Task: estimate the SOGGA result for TaAs in P63/mmc (remark: doubtful: it includes the strain energy of another functional's geometry).
Answer: formation energy per atom -0.5 eV per atom

Task: estimate the r2SCAN meta-GGA result for Y2Al3S6 in C2.
Answer: formation energy per atom -1.4 eV per atom

Q: What does vdW-DF2 give for Sc3NiAl3Si2 in P-62m (remark: doubtful: it includes the strain energy of another functional's geometry)?
A: The formation energy per atom is -0.6 eV per atom.

Q: What does r2SCAN meta-GGA give for MgSc2Pd3 in P4/mmm?
A: The formation energy per atom is -0.9 eV per atom.

Q: What does r2SCAN meta-GGA give for Zr8Cu in I4/mmm?
A: The formation energy per atom is 0.1 eV per atom.

Task: estimate the r2SCAN meta-GGA result for Zr3Fe in P4/mmm (remark: doubtful: it includes the strain energy of another functional's geometry).
Answer: formation energy per atom 0.0 eV per atom

Task: estimate the MACE-MPA-0 (machine-learned potential) result for Mg4IrCu2 in R-3m.
Answer: formation energy per atom -0.2 eV per atom

Q: What does BEEF-vdW give for Ca2PdPtIn in C2?
A: The formation energy per atom is -0.8 eV per atom.

Q: What does HSE06 hybrid DFT give for Nb3Mo4 in R-3 (remark: doubtful: it includes the strain energy of another functional's geometry)?
A: The formation energy per atom is -0.1 eV per atom.

Q: What does HSE06 hybrid DFT give for Ga4AlAsSb4 in Cm?
A: The formation energy per atom is -0.3 eV per atom.

Task: estimate the DFT (PBEsol) result for Ti4Rh4AsP3 in P-43m.
Answer: formation energy per atom -1.0 eV per atom

Task: estimate the HSE06 hybrid DFT result for Cs4Co2SeS3F2 in Cm.
Answer: formation energy per atom -1.3 eV per atom

Task: estimate the MACE-MPA-0 (machine-learned potential) result for Co4Ag4Cu3Ru in Cm.
Answer: formation energy per atom 0.3 eV per atom

Q: What does r2SCAN meta-GGA give for Cs2BaSrTe2F2 in P4mm?
A: The formation energy per atom is -2.3 eV per atom.

Q: What does HSE06 hybrid DFT give for Pd2NiAu in P4/mmm (remark: doubtful: it includes the strain energy of another functional's geometry)?
A: The formation energy per atom is -0.2 eV per atom.

Task: estimate the r2SCAN+rVV10 result for Y2Ni2AlGa3 in Cm.
Answer: formation energy per atom -0.7 eV per atom

Q: What does DFT (PBEsol) give for MoW3Os2Te8 in P1?
A: The formation energy per atom is -0.1 eV per atom.

Q: What does DFT (PBEsol) give for Sr3Pt4Zn4 in I-43m?
A: The formation energy per atom is -0.6 eV per atom.

Measurements on Cr23C6 (Fm-3m) find a formation enthalpy of -364.84 kJ/mol.
Q: What does MACE-MPA-0 (machine-learned potential) give for Cr23C6 in Fm-3m?
A: The formation energy per atom is -0.1 eV per atom.

Task: estimate the MS0 result for CuHg2InSe4 in Cm (remark: doubtful: it includes the strain energy of another functional's geometry).
Answer: formation energy per atom -0.3 eV per atom

When Zn2SiO4 (R-3) is measured, the formation enthalpy is -1636.7 kJ/mol (298 K).
Q: What does LAK give for Zn2SiO4-V (remark: doubtful: it includes the strain energy of another functional's geometry)?
A: The formation energy per atom is -2.3 eV per atom.

Task: estimate the SCAN+rVV10 result for CaRh2Si2 in I4/mmm (remark: doubtful: it includes the strain energy of another functional's geometry).
Answer: formation energy per atom -1.1 eV per atom

Task: estimate the SevenNet-0 (machine-learned potential) result for InGaNAs in P3m1.
Answer: formation energy per atom 0.0 eV per atom

Task: estimate the DFT (PBEsol) result for BaSrRu2O6 in Imm2.
Answer: formation energy per atom -1.8 eV per atom

Q: What does DFT-LDA give for Hf3In in P63/mmc?
A: The formation energy per atom is -0.2 eV per atom.

Q: What does MACE-MPA-0 (machine-learned potential) give for Cs2GeCl5Br in I4mm?
A: The formation energy per atom is -1.5 eV per atom.

Q: What does HSE06 hybrid DFT give for BeAg2SiSe4 in I-4?
A: The formation energy per atom is -0.5 eV per atom.

Q: What does r2SCAN meta-GGA give for Hg4Zn2Se3Te2S in Cm?
A: The formation energy per atom is -0.4 eV per atom.

Task: estimate the r2SCAN meta-GGA result for Ti2Ta3NbMo10 in Pmmm.
Answer: formation energy per atom -0.1 eV per atom

Task: estimate the SCAN+rVV10 result for Na2CdBr4 in Cmmm.
Answer: formation energy per atom -1.6 eV per atom

Task: estimate the SCAN result for BaBiAgSSe2 in Cmcm (remark: doubtful: it includes the strain energy of another functional's geometry).
Answer: formation energy per atom -1.0 eV per atom

Task: estimate the HSE06 hybrid DFT result for Co5Pt4 in I4/mmm (remark: doubtful: it includes the strain energy of another functional's geometry).
Answer: formation energy per atom -0.3 eV per atom